Simulation summary

compound  symmetry  case  functional  mean surface energy γ [J m-2]  half the trace of the mean surface stress tensor (tensile positive) [N/m]
monoclinic BaPd2SnBi  P2_1/m, No. 11  (001) surface plane, outermost layer half a layer of Ba, subsurface Pd and, on the other side, outermost layer half a layer of Ba, subsurface Sn  r2SCAN+rVV10  0.99  0.2
W6Fe7 mu phase  -  (10-11) surface plane, outermost layer half a layer of W, subsurface 2 Fe and, on the other side, outermost layer half a layer of W, subsurface W and Fe  r²SCAN  3.18  2.0
cubic MoGa4  Im-3m, No. 229  (211) surface plane, outermost layer 2 Ga, subsurface MoGa2 and, on the other side, outermost layer MoGa2, subsurface 2 Ga  r²SCAN  1.46  0.3
orthorhombic LaAl  Cmcm, No. 63  (110) surface plane, outermost layer half a layer of La, subsurface La and, on the other side, outermost layer half a layer of La, subsurface Al  r²SCAN  1.15  0.9